DFT results

[RPBE against the same mixture relaxed again] HfTaC2 (R-3m), compare: mixture: energy in RPBE above the mixture of its competing phases = -13 meV per atom
[r2SCAN meta-GGA] cotunnite-type strontium hydride, (100) face: surface energy = 0.53 J/m2
[r2SCAN meta-GGA] MnFeGa (No. 194): energy of formation = -0.10 eV/atom
[a learned potential, harmonic, on a structure that the potential relaxed and DFT didn't] Ba₃Ti₃O₈ (No. 123): lowest optical phonon at Γ (negative if imaginary) by a learned potential = 85 cm⁻¹, highest phonon at Γ without the LO shift by a learned potential = 585 cm⁻¹, lowest phonon among the waves that double the cell (negative if imaginary) by a learned potential = 48 cm⁻¹, most imaginary phonon (negative, or 0 if there is none) by a learned potential = 0 cm⁻¹, top of the phonon spectrum by a learned potential = 683 cm⁻¹, mean phonon frequency by a learned potential = 301 cm⁻¹
[r2SCAN meta-GGA] GaCr₃S₆ (No. 156): energy of formation = -0.99 eV/atom
[r2SCAN meta-GGA] MnCo₃B₄ (No. 6): shear modulus = 143 GPa, Young's modulus = 363 GPa
[G0W0@HSE06] Rb₂Pb₂O₃ (No. 199): least direct gap by G0W0 from HSE06 = 3.43 eV, excess of the least direct gap over the band gap by G0W0 from HSE06 = 0.03 eV
[r2SCAN meta-GGA] Ti3CBi (Cmcm): shear modulus = 56 GPa, Young's modulus = 146 GPa